Within r2SCAN+rVV10, aniline adsorbed on bare monoclinic ZrO2(-111) (coverage 0.75 per nm², intact) is found to have a shortest bond from adsorbate N to surface Zr of 2.48 Å, a shortest H-bond distance r(H···O), adsorbate N-H donor of 2.20 Å, a maximum adsorption-induced C–N bond length change of 0.041 Å and a maximum adsorption-induced N–H bond length change of 0.017 Å.

Cr(CO)6 adsorbed on the α-cristobalite SiO2 (101) surface (4.9 single silanols nm⁻²) (molecularly adsorbed at 0.61 per nm²) was studied in RPBE-D3//r2SCAN+rVV10 (remark: the same calculation in r2SCAN+rVV10 missed its lab check), where its E_ads (negative for stable adsorption) equals -0.46 eV.

Within PBEsol, the band of the antisymmetric deformation of SiH3 bonded to Ge (2 modes per cell) at the reacting site after the step SiH3CH3(g) → SiH3* + CH3* (at neighbouring atoms of two dimers in one row (bare Ge and bare Ge)) on Si (001) (2×1 phase, H-capped elsewhere) (cell covering 2.4 square nanometres) (remark: the product may have lower forms) is found to have a mean harmonic wavenumber weighted by IR intensity of 890 1/cm.

the gas-phase dissociation Rh(Me-amd)(CO)2 → Rh(CO)2 + Me-amd (Me-amd: N,N'-dimethylacetamidinato) was studied in PBE0-D3(BJ)//ωB97X-D3(BJ) (remark: not checked against measurements), where its BDE at 0 K equals 3.74 eV.

gaseous GeF(NH2)⁺ (doublet, cation of: amidofluorogermanium) was studied in ωB97X-D3(BJ), where its zero-point energy correction equals 0.687 eV, its lowest harmonic vibrational wavenumber equals 143 1/cm and its maximum harmonic wavenumber ν̃_max equals 3526 1/cm.

The reaction Mo(MeCp)(CO)2(NO) → Mo(MeCp)(CO)(NO)* + CO (Mo(MeCp)(CO)2(NO) = dicarbonyl(methylcyclopentadienyl)(nitrosyl)molybdenum) at a full inhibitor layer of acetylacetone (enol) (bound by Hacac + OH* → C5H7O2* + H2O; 3.6 per nm²), less one molecule per cell, on amorphous Al2O3 with 7.2 OH per nm² (1.11 nm² cell, gas at 10 Pa) was studied in transition-state theory on optB88-vdW//r2SCAN+rVV10 (remark: not checked against measurements; one patch of a glass that a learned potential made; the slab has a lower form; with estimated vibrations), where its base-10 logarithm of the per-site net rate in s⁻¹ at 150 °C, assuming no competing reactions equals -17.7, its base-10 logarithm of the per-site net rate in s⁻¹ at 250 °C, assuming no competing reactions equals -14.8 and its base-10 logarithm of the per-site net rate in s⁻¹ at 350 °C, assuming no competing reactions equals -12.9.

Within LAK + Boltzmann transport with a constant relaxation time, LaAg3Al2 (space group P6/mmm) (r2SCAN structure) (remark: the same calculation in r2SCAN missed its lab check on Hall coefficients for a constant mean free path) is found to have a weak-field ordinary Hall coefficient at 295 K with the magnetic field along the a axis of 0.170 ×10⁻¹⁰ m³/C, an ordinary Hall coefficient R0 in the low-field limit (T = 295 K, H ∥ c, negative for electrons) of 5.17 ×10⁻¹⁰ m³/C and an orientationally averaged weak-field ordinary Hall coefficient at 295 K of 1.84 ×10⁻¹⁰ m³/C.

The jump of one solute Ti atom into a neighboring W vacancy in W (space group #229) (jump vector (0.5, 0.5, 0.5) in fractional coordinates, jump length 2.74 Å) was studied in PBEsol + a wind-force scattering model (remark: the same calculation in r2SCAN missed its lab check; the calculated sign isn't robust; its sign is often wrong in transition metals), where its electron-wind coefficient K = Z*_wind ρ for current along the jump (negative for a push along the electron flow) equals 44 μΩ cm.

Within ωB97X-D3(BJ), gaseous RuF3(OH)⁻ (quartet, anion of: trifluoro(hydroxo)ruthenium) is found to have a largest ∠F–Ru–O of 178 °.

Within ωB97M-V/SMD//B3LYP-D4, aqueous B-N scission with OH⁻ as the etching species (B(OH)2-NHSiH3 cluster for SiBN) (3 additional explicit water molecules, 1 M etchant, associative mechanism) (remark: this method missed its lab check) is found to have a free energy of activation ΔG_act (25 °C, max. rise from reactants or any prior minimum) of 58.0 kJ/mol, a decadic logarithm of the Eyring–Polanyi rate per bond in s⁻¹ at 25 °C with etchant at 1 mol dm⁻³ of 2.6 and a base-10 logarithm of the second-order rate constant per bond in L/(mol·s) from the Eyring equation at 25 °C and infinite dilution of 2.6.

Within harmonic transition-state theory on RPBE//rev-vdW-DF2, the bond scission of adsorbed CH2NH that gives CH2* and NH* on Si-terminated WSi2(112) with the tetragonal crystal structure (remark: the surface itself rearranges) is found to have a lg(k_rev/s⁻¹) at 300 °C, site-normalised, unit coverages of -2.0.

Within r2SCAN, a Zn atom (bonded to 4 O; to 5 O without the defect; 2.66 Å from the defect) at an O vacancy holding two H (charge +2; as one H on metal and a hydroxyl; the missing O was bonded to 4 In; nearest metals In at 1.9 Å, In at 2.2 Å, In at 2.3 Å, In at 2.3 Å and Zn at 3.5 Å) in amorphous In-Zn oxide (In:Zn = 1:1) (remark: such values missed their lab check; a learned potential made the glass) is found to have a C_Q(⁶⁷Zn) of -26.4 MHz and an electric field gradient asymmetry parameter of 0.50.